First-principles data

* surface reaction CH₃O* → HCHO* + H* on the Al-terminated γ-TiAl(110) surface: RPBE//rev-vdW-DF2 activation barrier from the adsorbed reactant 1.69 eV
* beta-Si₃N₄, point defect Feᵢ, charge -2, spin 1, about Cs symmetry, nucleus: Si with 4 N at 1.79 to 1.89 Å and 1 Fe at 2.29 Å, 2.29 Å from the atom with the most spin, mean of 2 alike: DD-PBE0 on HSE06 geometries (remark: the isotropic part lacks core polarization) isotropic ²⁹Si hyperfine coupling a 66.8 MHz, axial ²⁹Si hyperfine coupling b (A∥ = a + 2b) 2.58 MHz
* (100) surface of HfF₄, reaction Hf* + 4 F* + HCOOH(g) → Hf vacancy + HfF3(HCOO)(g) + HF(g) at a top Hf atom (originally bonded to 6 F), lateral cell area of 1.52 nm²: RPBE//r2SCAN+rVV10 (remark: r2SCAN+rVV10 missed its lab check on which materials etch) overall reaction energy per atom removed 1.21 eV
* CoAl (Pm-3m), free-standing 0.42 nm thick (100) film, 3 atomic layers, both faces Al-terminated, 300 K, current along [010]: RPBE on rescaled PBEsol geometries (remark: not checked against measurements) ballistic conductance per width (Fermi level shifted by -0.2 eV) 4.77 G₀/nm, ballistic conductance per width (Fermi level shifted by -0.1 eV) 5.03 G₀/nm, ballistic conductance per width (Fermi level shifted by +0.1 eV) 6.19 G₀/nm, ballistic conductance per width (Fermi level shifted by +0.2 eV) 6.70 G₀/nm
* gas-phase reaction MoH6 + H2O → MoH5(OH) + H2: r2SCAN-D4//PBE0-D3(BJ) (remark: not checked against measurements) reaction enthalpy at 298 K -160.7 kJ/mol
* gas-phase reaction InH2Ph → InH2 + Ph: r2SCAN-D4//PBE0-D3(BJ) (remark: not checked against measurements) bond dissociation enthalpy at 298 K 283.0 kJ/mol
* an extra Ru atom in amorphous Zn2SiO4, charge -1, Fermi level at mid-gap, mean over cells' lowest sites: DD-PBE0 on r2SCAN geometries (remark: not checked against measurements; a learned potential made the glass; charge or spin leaves the guest in some cells; an electronic state is unsure) solution energy (against a free Ru atom) 0.12 eV
* anatase-phase TiO₂ with 2 Ti replaced by La and 2 O replaced by F in a cell of 8 formula units, fully optimized lattice, most stable atomic arrangement found: LDA (remark: the same calculation in r2SCAN+rVV10 missed its lab check; the rutile cell is partly reconstructed; the anatase cell is partly reconstructed; these methods wrongly put other TiO2 phases below rutile) energy relative to the rutile phase -180.7 meV per formula unit
* dissociative electron ionisation of an isolated NH₂I molecule giving neutral NHI, H⁺ and 2 outgoing electrons: ωB97M-V//ωB97X-D3(BJ) (remark: not checked against measurements) thermochemical threshold energy at 0 K 17.51 eV
* gas-phase dissociative electron attachment e⁻ + GaMeF → GaF + CH3⁻: ωB97M-V//ωB97X-D3(BJ) (remark: not checked against measurements) thermochemical threshold energy at 0 K 0.62 eV
* a-InGaZnO (In:Ga:Zn = 4:1:1), Ga atom (bonded to 4 O; 3.94 Å from the defect) at an O vacancy holding two H (charge +2; as one H on metal and a hydroxyl; the missing O was bonded to 3 In and 1 Ga; nearest metals In at 2.2 Å, In at 2.2 Å, In at 2.3 Å, Ga at 2.4 Å and In at 3.1 Å): r2SCAN (remark: not checked against measurements; a learned potential made the glass; without the cell's charged background, about 0.2 eV higher per unit of positive charge; with the core hole its sign may differ) initial-state Ga 1s binding-energy shift (relative to its element's mean in the defect-free film) -0.11 eV, initial-state Ga 1s binding-energy shift (relative to the same atom without the defect) 0.06 eV
* bixbyite In2O3 (Ia-3), N on O's site next to a vacancy of In, charge +2, C1 symmetry, local vibrational mode: the 2nd highest of 3 found about its light atoms, an asymmetric O-N-O stretch: PBEsol at r2SCAN's lattice (remark: its lab check passed, but had no case like this; the defect has a further local mode, which wasn't calculated) harmonic wavenumber 1201 cm-1